Q: What does r²SCAN+D3(BJ) give for a sheet of monoclinic ScHfTe4 in No. 10 (2 layers)?
A: The ⟨dNN⟩ is 2.872 angstrom, the thickness between the outermost atoms is 10.09 angstrom and the average interlayer spacing is 6.603 angstrom.